DFT results

pristine (111) facet of Ir, ordered monolayer of the phosphonic acid C10H6F17O3P (R-PO(OH)2 → RPO3H* + ½ H2, R = 1H,1H,2H,2H-perfluorodecyl), 2.24 molecules per nm², 1 per cell / BEEF-vdW on rev-vdW-DF2 geometries (remark: not checked against measurements) / work function of the uncoated surface 5.72 eV
pristine (111) facet of Al, ordered monolayer of the thiol C12H10S (R-SH → RS* + ½ H2, R = biphenyl-4-yl), 4.15 molecules per nm², 2 per cell / r²SCAN+rVV10 on rev-vdW-DF2 geometries (remark: not checked against measurements) / work function of the uncoated surface 4.15 eV
pristine (0001) facet of Ti, ordered monolayer of the phosphonic acid C10H6F17O3P (R-PO(OH)2 → RPO3H* + ½ H2, R = 1H,1H,2H,2H-perfluorodecyl), 2.25 molecules per nm², 1 per cell / optB88-vdW on rev-vdW-DF2 geometries (remark: not checked against measurements; r2SCAN+rVV10's magnetism here may be an artefact; noisy by about 0.05 eV) / work function of the uncoated surface 4.58 eV
bare Pt(111), ordered monolayer of the phosphonic acid C12H27O3P (R-PO(OH)2 → RPO3H* + ½ H2, R = dodecyl), 4.28 molecules per nm², 2 per cell / optB88-vdW on rev-vdW-DF2 geometries (remark: not checked against measurements; noisy by about 0.05 eV) / work function of the uncoated surface 6.00 eV
bare W(110), ordered monolayer of the alcohol C10H5F17O (R-OH → RO* + ½ H2, R = 1H,1H,2H,2H-perfluorodecyl), 3.54 molecules per nm², 1 per cell / optB88-vdW on rev-vdW-DF2 geometries (remark: not checked against measurements; noisy by about 0.05 eV) / work function of the uncoated surface 5.06 eV
bare Rh(111), ordered monolayer of the amine C8H19N (R-NH2 → RNH2*, R = octyl), 4.02 molecules per nm², 1 per cell / optB88-vdW on rev-vdW-DF2 geometries (remark: not checked against measurements; noisy by about 0.05 eV) / work function of the uncoated surface 5.45 eV